Computed values

r2SCAN+rVV10 run on ErAgTe2 [P-42_1m, no. 113], (001)-oriented surface finished: surface energy per unit area = 0.52 J/m²
HSE06 run on ThTiO4 [I4_1/a, no. 88] finished: computed E_gap = 5.51 eV
r²SCAN run on TiAuAl [P6_3/mmc, no. 194] finished: average volume per atom = 16.4 Å3/atom
perturbation theory (r2SCAN) run on K2WSe4 [Pnma, no. 62] finished: high-frequency dielectric constant ε∞ used in the AMSET calculation = 5.0
r²SCAN run on Mn2Pd3 [I4/mmm, no. 139], (105)-oriented surface finished: electron work function = 4.60 eV
r²SCAN run on Mg2NiIr5B2 [P4/mbm, no. 127] finished: average volume per atom = 12.6 Å3/atom
r²SCAN run on La2ZnO4 [Pnma, no. 62] finished: net magnetic moment μ = 0.00 μB per atom
r2SCAN+rVV10 run on Hf2Hg [I4/mmm] finished: ΔHf = -0.20 eV per atom